| formula | symmetry | functional | result |
|---|---|---|---|
| monoclinic IrSe$_2$F | No. 12 | DFT-r2SCAN | cell volume per atom 19 Å³ per atom |
| SrMgSbBr | R-3m | r²SCAN+rVV10 | ⟨V$_{Bader}$⟩(Sr) 20.3 Å³; ⟨V$_{Bader}$⟩(Mg) 7.7 Å³; ⟨V$_{Bader}$⟩(Sb) 56.7 Å³; ⟨V$_{Bader}$⟩(Br) 41.2 Å³ |
| monoclinic BaReO$_4$F | No. 12 | DFT-r2SCAN | hole effective mass at 11° from the a axis 7.5 m_e; hole effective mass along [010] 25 m_e; effective hole mass along a direction tilted 11° from the normal to the a–b plane 32 m_e |
| KHoMo2O8 | Pbcn | r²SCAN shifted to the HSE06 gap | a-axis refractive index at 589 nm 2.00; refractive index for 589 nm light polarised parallel to the b-axis 2.00; refractive index along the c axis at 589 nm 1.98 |